PtIrRhFe (Pmmm)
functional: r²SCAN
magnetic moment: 0.0 μB/atom